Compound  Space group  Case  Functional  Calculated lowest direct bandgap [eV]  experiment
w-aluminum nitride  -  +1.5% shear strain between [0001] and [1-100]  r2SCAN meta-GGA  4.924  unstrained AlN (wurtzite, P63mc): band gap = 6.0 eV (300 K)
ZnCdMgO3  P3m1  -0.5% biaxial strain in the (0001) plane  TASK  1.808  -